We ran r2SCAN on Cs2(O3)2(O2)Cl2 (space group Cmmm) and found that its formation enthalpy is -0.43 eV atom⁻¹. Measurements on CsClO4 (orthorhombic, Pnma) find a formation enthalpy of -434.6 kJ/mol (298 K).